DFT results

We ran r2SCAN ΔSCF on a Ga atom (with a share of the trapped electrons; neighbours O at 1.82, 1.96 and 2.01 Å; nearest metal In at 2.64 Å; 1.63 Å from the defect) at an O vacancy (charge 0; the missing O was bonded to 2 In and 1 Ga; nearest metals Ga at 1.6 Å, In at 1.7 Å, In at 2.7 Å, In at 2.9 Å and Ga at 3.4 Å) in In-Ga-O in the amorphous phase (In:Ga at. ratio 1:2) (remark: not checked against measurements; a learned potential made the glass) and found that its core-level Ga 2p binding-energy shift (relative to its element's mean in the defect-free film) is -0.42 eV. We ran HSE06 on r2SCAN geometries on an O atom (bonded to 2 In and 1 Ga; to 3 In and 1 Ga without the defect; 1.78 Å from the defect) at an O vacancy (charge +2; the missing O was bonded to 2 In and 1 Ga; nearest metals Ga at 2.0 Å, In at 2.3 Å, In at 2.5 Å, Ga at 2.7 Å and In at 3.0 Å) in In-Ga-O in the amorphous phase (In:Ga at. ratio 2:1) (remark: such values missed their lab check; a learned potential made the glass) and found that its quadrupole coupling C_Q of ¹⁷O is 5.07 MHz.